Calculated properties

* OH-terminated α-cristobalite SiO2(101) with 4.9 single Si-OH groups per nm², band of the O-H stretch of OH bonded to Hf (one mode per cell) at the reacting site before the step O-HfCl2(OH)* + H2O → O-HfCl(OH)2* + HCl (earlier: HfCl4 binds at O-H and loses Cl as HCl, then H2O replaces the grafted group's Cl with OH, releasing HCl), 1.6 nm² cell: rev-vdW-DF2 (remark: not checked against measurements) infrared intensity I⊥ (per cell, field perpendicular to the surface plane) 22 km/mol
* Si(001)-(2×1):H surface (termination intact outside the sites involved), band of the antisymmetric deformation of GeH3 bonded to Si (4 modes per cell) at the reacting site after the step Ge2H6(g) → GeH3* + GeH3* (at the two atoms of one dimer (bare Si and bare Si)), 2.4 nm² cell: rev-vdW-DF2 (remark: not checked against measurements; the product may have lower forms) infrared intensity I⊥ (per cell, field perpendicular to the surface plane) 3.0 km/mol